First-principles data

B2Be13LiPd2(11-23) surface [P-6m2, hexagonal] by r2SCAN meta-GGA => specific surface energy 1.72 J m⁻²
ordered TlAgHg0.5Zn1.5As2Se6(010) surface [P1, triclinic] by r2SCAN meta-GGA => specific surface energy 0.22 J m⁻²
CaCo2Ni2(103) surface [I4/mmm, tetragonal] by r2SCAN meta-GGA => specific surface energy 1.26 J m⁻²
Ca2Cu6Mg2Zn9(10-10) surface [R-3m, rhombohedral] by r2SCAN meta-GGA => specific surface energy 1.14 J m⁻²
Ga4SbSi3P3N12 [P-43n], (210) surface by r2SCAN meta-GGA (remark: may be polar) => specific surface energy 2.22 J m⁻²
Ag2Ti2VO6(PO4) [Pna21], (100) surface by r²SCAN+rVV10 => specific surface energy 0.88 J m⁻²
cubic perovskite MnO3Sr(211) surface by r²SCAN+U => specific surface energy 1.39 J m⁻²
Fe2GaLiO8Rh2(010) surface [P2_12_12_1, orthorhombic] by r²SCAN+U (remark: may be polar) => specific surface energy 1.63 J m⁻²
RbB2AsO6 [R-3], (10-14) surface by r2SCAN meta-GGA => specific surface energy 0.71 J m⁻²
CsF3Pb(051) surface [Ima2, orthorhombic] by r²SCAN+rVV10 => specific surface energy 0.23 J m⁻²
Bi2Pb2Se2Te3(0001) surface [P-3m1, trigonal] by r²SCAN+rVV10 => specific surface energy 0.15 J m⁻²
SiO(SO3) [Pnma], (001) surface by r²SCAN+rVV10 => specific surface energy 0.17 J m⁻²
Sc8MgRu12Sn3 [I4/mmm], (105) surface by r2SCAN meta-GGA => specific surface energy 2.09 J m⁻²
Bi2Co3CuSnZr3(010) surface [Imm2, orthorhombic], NM calculation by r²SCAN+rVV10 => specific surface energy 1.83 J m⁻²
Ba6O8Pb(111) surface [Fm-3m, cubic] by r2SCAN meta-GGA => specific surface energy 0.69 J m⁻²
BiCa2MnSe4(102) surface [P4/mmm, tetragonal] by r²SCAN+rVV10 => specific surface energy 0.55 J m⁻²
LiCuTe [F-43m], (210) surface by r2SCAN meta-GGA => specific surface energy 0.31 J m⁻²
O6SiTa3(0001) surface [R-3m, rhombohedral] by r2SCAN meta-GGA (remark: may be polar) => specific surface energy 1.33 J m⁻²
RhGa3 [Cmcm], (112) surface by r2SCAN meta-GGA => specific surface energy 1.10 J m⁻²
ClI2Zn(10-1) surface [C2, monoclinic] by r2SCAN meta-GGA => specific surface energy 0.16 J m⁻²
CsIn2Sb2 [P-3m1], (11-21) surface by r²SCAN+rVV10 => specific surface energy 0.38 J m⁻²
NdO3Sm(10-14) surface [R-3, rhombohedral] by r²SCAN+rVV10 (remark: perhaps lowered by a distortion) => specific surface energy 1.34 J m⁻²
BaSn3S4 [Pm], (11-1) surface by r²SCAN+rVV10 => specific surface energy 0.43 J m⁻²
AlAsBeKP(001) surface [Imm2, orthorhombic] by r²SCAN+rVV10 (remark: may be polar) => specific surface energy 1.01 J m⁻²